First-principles data

With MACE-MPA-0 (machine-learned potential), we obtain for tetragonal Mg4RhNi intermetallic (No. 97) a G_VRH of 27.12 GPa, a VRH Young's modulus of 70.42 GPa, a C11 of 82.11 GPa, a C12 of 57.26 GPa, a C13 of 36.71 GPa and a C33 of 98.04 GPa.